Computed values

At the DFT (PBEsol) level, the (110) surface plane of Au-Zn-Al compound Au5Zn4Al (P4/mmm) (4.5 Å thin film) shows a specific surface energy of 0.9 J/m².
According to HSE03, the (110) surface of Sc3BiTe2 (I4/mmm) (11.7 Å film) (remark: doubtful: it includes the strain energy of another functional's geometry) has a specific surface energy of 0.3 J/m².
According to HISS+SOC, the (100) surface plane of α-La2WO6 (11.0 Å thin film) (remark: doubtful: it includes the strain energy of another functional's geometry) has a specific surface energy of 1.1 J/m².
According to PET-OMat-S (machine-learned potential), the (110) surface plane of Y-Sc-Ag-Cu compound YScAgCu (P4mm) (11.9 Å thin film) has a specific surface energy of 0.9 J/m².
According to SevenNet-0 (machine-learned potential), the (11-20) surface of CuZnTe2 (P3m1) (4.1 Å film) has a specific surface energy of 0.2 J/m².
At the WC level, the (100) surface plane of sodium chromium oxide Na2CrO4 (I-42m) (5.5 Å thin film) (remark: doubtful: it includes the strain energy of another functional's geometry) shows a specific surface energy of 0.3 J/m².
At the MACE-MPA-0+D3(BJ) (machine-learned potential) level, the (11-20) surface plane of KHBr2 (P63/mmc) (12.8 Å thin film) shows a specific surface energy of 0.2 J/m².
At the DFT (PBEsol) level, the (001) surface plane of Pt-Cu compound Pt2Cu13 (P-1) (10.9 Å thin film) shows a specific surface energy of 1.9 J/m².